Computed values

Task: estimate the r2SCAN+rVV10 result for triclinic ordered MgBe3Te1.5Se2.5 (P1).
Answer: shear modulus 36 GPa and Young's modulus 90 GPa

Q: What does DFT (r2SCAN) give for cubic ScAu2Al (Fm-3m)?
A: The density is 11.01 g/cm³, the cohesive energy is 4.35 eV/atom and the states at Fermi level is 0.442 per eV per atom.

Task: estimate the DFT (r2SCAN) result for the (211) face of cubic Co3CuAl4 (Im-3m).
Answer: surface energy 2.26 J/m2

Q: What does DFT (r2SCAN) give for orthorhombic MnIr3Ga2 (Immm)?
A: The net moment is 0.00 μB/atom.

Task: estimate the DFT (r2SCAN) result for monoclinic NiHf7O16 (C2/c).
Answer: density 9.27 g/cm³, energy above competing phases 85 meV/atom and cohesive energy 7.30 eV/atom

Task: estimate the r2SCAN+rVV10 result for Li2Ti5B12 (R-3m).
Answer: volume 9.1 Å³/atom

Task: estimate the DFT (r2SCAN) result for Ti3WCo2O (Fd-3m).
Answer: energy of formation -0.96 eV/atom

Q: What does DFT (r2SCAN) give for rhombohedral Ca16Y31CoO64 (R-3m)?
A: The volume is 15.6 Å³/atom.